With scalar-relativistic r²SCAN, we obtain for the isolated neutral H–Ge diatomic system (lowest electronic state found, interaction energy divided by the bare nuclear Coulomb repulsion) (remark: not checked against measurements) a Coulomb screening factor for atoms 0.05 Å apart of 0.680, a Coulomb screening factor for atoms 0.07 Å apart of 0.598, a Coulomb screening factor for atoms 0.1 Å apart of 0.502, a Coulomb screening factor for atoms 0.125 Å apart of 0.440, a Coulomb screening factor for atoms 0.15 Å apart of 0.386 and a Coulomb screening factor for atoms 0.2 Å apart of 0.297.
With scalar-relativistic r²SCAN, we obtain for the isolated neutral N–P diatomic system (lowest electronic state found, interaction energy divided by the bare nuclear Coulomb repulsion) (remark: not checked against measurements) a Coulomb screening factor for atoms 0.8 Å apart of 0.0360, a Coulomb screening factor for atoms 0.9 Å apart of 0.0217, a Coulomb screening factor for atoms 1 Å apart of 0.0111, a Coulomb screening factor for atoms 1.1 Å apart of 0.00387, a Coulomb screening factor for atoms 1.2 Å apart of -0.000856 and a Coulomb screening factor for atoms 1.3 Å apart of -0.00374.